r2SCAN gives a sheet of Sn4S2TeSe a calculated electronic band gap of 0.86 eV.

PBEsol predicts that a (11-20) slab of Al3In2P3As2 [R3m] (4.0 Å film) has a calculated Eg (direct) of 2.021 eV.

WC gives a (010) slab of wolframite-type TaScO4 (17.0 Å film) a VBM depth below vacuum of 6.75 eV.

PBE0@PBE gives the (11-20) surface of NaAlSSe [R3m] (5.4 Å film) a calculated Eg (direct) of 3.417 eV.

PBEsol gives Nb6C2N [P312] an E_form of -0.76 eV atom⁻¹.

As measured, Ge (Fd-3m) has a = 5.658 Å (cubic). PBE gives Ge a cell parameter a of 5.759 Å.

vdW-DF-C09 gives Li2Mg [I4/mmm] (remark: doubtful: the cell and its end members may not have kept one structure) a ΔE_mix vs. P63/mmc Mg and P63/mmc Li of -40.46 meV/atom.

PBE+D3(BJ) gives a two-dimensional structure of α-As2Se3 (3 layers) a VBM depth below vacuum of 5.06 eV.

r2SCAN predicts that the Zn_Al defect (next to 1 As and 3 Sb) in BiAl3AsSb [P3m1] (1 in 12) has a cell parameter a of 4.260 Å, a c of 10.62 Å, a mean distance between the dopant and its 4 nearest neighbours of 2.572 Å and a per-atom volume change ΔV/V0 of -0.752 %.

MACE-MPA-0+D3(BJ) (machine-learned potential) gives Y2AsPO8 [I-4m2] a Voigt–Reuss–Hill shear modulus of 57.37 GPa, an E_VRH of 151.3 GPa, a highest Γ-point phonon frequency of the simulation cell of 988.4 cm-1, a Poisson's ratio (Hill) of 0.318, a longitudinal sound speed in the polycrystalline material of 6.959 km/s and a shear sound speed (polycrystalline) of 3.592 km/s.

LAK predicts that the neutral V_H defect in PtLi2H4 [I4/mmm] (28-atom cell) has a net spin magnetisation per cell of 1 μB and a largest local spin magnetic moment μ_spin of 0.328 μB.

PBE+D3(BJ) predicts that GaIn3Se4 [P1] has an electron effective mass of 0.18 mₑ.